HSE06+D3(BJ) run on non-bridging O bonded to one Si near the a-SiO₂/1L MoS₂ interface, depth in a-SiO₂ = 3.4 Å, relative to interface 2 (remark: one site in one model; shallow levels aren't counted) finished: ground-state charge for an electron chemical potential at the VBM of monolayer MoS₂ = 0.00 e, stable charge state with the Fermi level at the conduction band minimum of monolayer MoS₂ = -1 e